Task: estimate the PBE result for TiRuIrAl (P4mm) (at 6 GPa).
Answer: calculated band gap 0.0 eV

Q: What does B3LYP give for orthorhombic Zn2Cd2S3Se (#25)?
A: The calculated band gap is 2.7 eV.

Q: What does HSE06 give for B1 KI?
A: The calculated band gap is 5.0 eV.
When it is measured, the band gap is 6.0 eV (rocksalt).

Task: estimate the HSE06@PBE result for trigonal ZnPbSb4O12 (#162).
Answer: calculated band gap 3.0 eV